{"compound": "β-Si3N4(0001) carrying 6.0 nm⁻² NH2 and 6.0 nm⁻² NH, NH2-to-Cl exchanged at 4.0 nm⁻²", "system": "one impact of a neutral 25 eV Ar atom, incident along the normal, aimed at a point 0.1 Å from the highest Si atom, on a line that passes 0.53 Å from H 0.8 Å above the top and 0.93 Å from N at the top, slab at 0 K, at the moment of the greatest force on the projectile", "method": "r2SCAN+rVV10 on r2SCAN geometries", "remark": "not checked against measurements; one trajectory, not a mean", "potential energy U, with U = 0 for the slab at rest and the projectile infinitely far away [eV]": 6.19}
{"compound": "initially adsorbate-free p(2×2) asymmetric-dimer Si(100) slab with Cl added at an areal density of 10.2 nm⁻²", "system": "one impact of a neutral 25 eV Kr atom, 0° incidence (along the normal), aimed 0.1 Å from the top Si atom, passing an Cl 1.0 Å above the top at 1.85 Å and an Si at the top at 0.10 Å, slab temperature 0 K, at the time the force on the projectile peaks", "method": "r2SCAN+rVV10 on r2SCAN geometries", "remark": "not checked against measurements; one trajectory, not a mean", "potential energy U, with U = 0 for the slab at rest and the projectile infinitely far away [eV]": 11.89}